According to GFN1-xTB (tight binding), Ge₁₁Sn (Cm, No. 8) has a computed band gap of 0.00 eV.

According to r2SCAN, bcc tantalum metal has a bulk modulus of 203 GPa. Measurements on it find a bulk modulus of 200 GPa (bcc).

According to PET-MAD-S 1.6 (machine-learned potential), LuZrPtAu₃ (Cm, No. 8) has an atomic volume of 19.0 Å^3/atom.

According to WC, D023 zirconium trialuminide has an average DOS within approximately ±0.2 eV of the Fermi level of 0.272 states/eV per atom.